Simulation summary

| Crystal | Space group | Functional | Long-wavelength refractive index | Clamped-ion dielectric permittivity ε(∞) | Real part of the complex refractive index at 589 nm | Static electronic birefringence | Birefringence at 589 nm | Absorption threshold for vertical transitions at α = 1 μm⁻¹ [eV] |
|---|---|---|---|---|---|---|---|---|
| barium copper silver arsenide Ba2CuAgAs2 | P-6m2 | r2SCAN+rVV10 shifted to the HSE06 gap | 3.36 | 11.3 | 4.14 | 0.660 | 0.859 | 0.84 |